HSE06 hybrid DFT gives the Sr$_{\mathrm{Ba}}$ defect in CuBaP$_2$O$_7$ (P-1, no. 2) (sublattice concentration 1/4) a calculated energy of the lowest unoccupied state relative to the highest occupied state of 3.977 eV, a net spin magnetization integrated over the cell of 4 μ_B and a largest atomic spin magnetic moment of 0.800 μ_B.
vdW-DF3-opt2 gives NaGeSb (P6$_3$mc, no. 186) a calculated energy of the lowest unoccupied state relative to the highest occupied state of 0.000 eV.
HSE06 hybrid DFT predicts that Sb substituting for Se in Cu2CdSiS2Se2 (Fmm2) (1 in 8) has a calculated energy of the lowest unoccupied state relative to the highest occupied state of 0.659 eV, a net spin magnetization integrated over the cell of 1 μ_B and a largest atomic spin magnetic moment of 0.228 μ_B.
HSE06 hybrid DFT predicts that the Si$_{\mathrm{N}}$ defect in TaNaN$_2$ (I-42d, no. 122) (sublattice concentration 1/16) has a calculated energy of the lowest unoccupied state relative to the highest occupied state of 1.184 eV, a net spin magnetization integrated over the cell of 1 μ_B and a largest atomic spin magnetic moment of 0.316 μ_B.
HSE06 hybrid DFT predicts that the Sn$_{\mathrm{Co}}$ defect in CoScCa$_3$O$_6$ (R-3c, no. 167) (sublattice concentration 1/4) has a calculated energy of the lowest unoccupied state relative to the highest occupied state of 1.313 eV, a net spin magnetization integrated over the cell of 1 μ_B and a largest atomic spin magnetic moment of 0.456 μ_B.
HSE06 hybrid DFT predicts that the Zn$_{\mathrm{Cd}}$ defect in SnCdAsSb (Cc, no. 9) (sublattice concentration 1/8) has a calculated energy of the lowest unoccupied state relative to the highest occupied state of 0.185 eV.
HSE12s gives the Co$_{\mathrm{Br}}^{×}$ defect in H$_4$CoO$_2$Br$_2$ (C2/m, no. 12) (supercell size: 27 atoms) a calculated energy of the lowest unoccupied state relative to the highest occupied state of 2.675 eV, a net spin magnetization integrated over the cell of 11 μ_B and a largest atomic spin magnetic moment of 2.686 μ_B.
SG4 predicts that the Sn$_{\mathrm{In}}$ defect (next to 3 As and 1 Sb) in Al$_2$InAs$_2$Sb (Pm, no. 6) (sublattice concentration 1/4) has a calculated energy of the lowest unoccupied state relative to the highest occupied state of 0.000 eV.
GGA-PBEsol gives the Se$_{\mathrm{B}}$ defect in chalcopyrite CuBS$_2$ (sublattice concentration 1/10) a calculated energy of the lowest unoccupied state relative to the highest occupied state of 0.043 eV.
HSE06 hybrid DFT predicts that the V$_{\mathrm{N}}^{×}$ defect (site 6 of 8) in Al$_3$InN$_4$ (Pm, no. 6) (supercell size: 32 atoms) has a calculated energy of the lowest unoccupied state relative to the highest occupied state of 0.000 eV.
BLYP gives the Sb$_{\mathrm{Pd}}$ defect (site 2 of 3) in vysotskite (palladium sulfide) (P4$_2$/m, no. 84) (6.25% Sb doping) a calculated energy of the lowest unoccupied state relative to the highest occupied state of 0.000 eV.
r2SCAN+rVV10 gives the V$_{\mathrm{Ge}}^{×}$ defect (site 3 of 3) in FeGe$_3$ (P-1, no. 2) (supercell size: 32 atoms) a calculated energy of the lowest unoccupied state relative to the highest occupied state of 0.000 eV.